Calculated properties

* Mo$_2$WO$_9$ (space group Cmmm): PET-MAD-S 1.6 (machine-learned potential) (remark: doubtful: the cell and its end members may not have kept one structure) formation energy referenced to the P6/mmm phases of WO$_3$ and MoO$_3$ 5.011 meV/atom